Calculated properties

## H_i in low-density a-InGaZnO₄ (ρ = 5.24 g/cm³), S4 (168-atom structural model)
HSE06 (relaxed in HSE06) + transition-state theory with r²SCAN prefactors results
remark: a learned potential made the glass; the activation energy is too high, to judge by measurements
activation energy E_a for diffusion of the defect with charge +1 between 100 and 400 °C: 1.23 eV
log10 of the diffusion pre-exponential factor D_0 in cm²/s, charge state +1, 100 to 400 °C: -2.5